Simulation summary

β-Ag$_{2}$Te(001) surface [P2$_{1}$/c] (15.2 Å film) was studied in r²SCAN (remark: doubtful: it includes the strain energy of another functional's geometry), where its surface energy equals 0.47 J/m².

Within GGA-PBE, hafnium on the calcium site in Be$_{2}$CaGe$_{2}$ [P4/nmm] (1 in 8) is found to have a substitution energy of 1.49 eV.

Within rev-vdW-DF2, Ti2Se2STe [P3m1] is found to have a density of states within about 0.4 eV of the Fermi level of 0.632 states/eV per atom.

Within MACE-MPA-0 (machine-learned potential), CoRu3Si8 [Pm-3m] (remark: doubtful: the cell and its end members may not have kept one structure) is found to have an energy of mixing from CoSi2 and RuSi2 in the Fm-3m structure of -3.079 meV/atom.

The (010) surface of Cu2SnS3 [Cc] (17.1 Å film) was studied in r²SCAN (remark: doubtful: it includes the strain energy of another functional's geometry), where its surface energy equals 0.51 J/m².

The (001) surface of CsI3 [Pnma] (15.7 Å film) was studied in GGA-PBEsol, where its ionization energy equals 6.01 eV.

Within GGA-PBEsol, ordered Hf$_{0.5}$Zr$_{0.5}$O$_{2}$(001) surface [P2$_{1}$/c] (10.7 Å film) is found to have an ionization energy of 6.58 eV.

In substituting for Ge in Ti2SiGe [Pmmm] (1 in 8) was studied in GGA-PBEsol, where its substitution energy equals 1.21 eV.

Within HSE, ordered Sn$_{0.5}$Ge$_{1.5}$SiN$_{4}$ [Pm] is found to have a computed widest gap near the Fermi level of 3.778 eV and a computed gap between filled and empty levels of 3.778 eV.

AlGa3P4 [P-43m] was studied in GGA-PBEsol, where its lattice constant a equals 5.447 Å, its density equals 3.700 g/cm³, its mean distance to the nearest neighbour equals 2.358 Å and its mean distance from Ga to its 4 nearest neighbours equals 2.358 Å.

The (11-20) surface of NiHI [P63/mmc] (8.8 Å film) was studied in vdW-DF, where its surface energy equals 0.29 J/m².

Within GGA-PBE, the (110) surface of B2 CoFe [Pm-3m] (10.0 Å film) is found to have a mean distance to the nearest neighbour of 2.432 Å, a distance between the film's outermost nuclei of 8.118 Å and a shortest distance between two atoms of 2.375 Å.